Computed values

Calculations on CaNiGa2 (Cmcm) with DFT (r2SCAN) yield a formation energy of -0.53 eV per atom.